First-principles data

monoclinic HfO2(001) sandwiched between TiN(111) electrodes, Hf atom (bonded to 3 O at 1.99 to 2.12 Å and 2 Ti at 2.87 to 3.12 Å; 2.5 Å into the monoclinic HfO2(001) from the electrode's outer plane) in a stack by PBEsol ΔSCF on r2SCAN geometries (remark: atoms' shifts narrowly missed their lab check; one small model of the interface; a final state screened by an electron from the metal, up to 1 eV under the poorly screened one; the oxide's binding energies are probably too high) -> difference of the Hf 4f binding energy from that of gaseous HfF4 (the solid's counted from the Fermi level, and the gas's from the vacuum level) -9.26 eV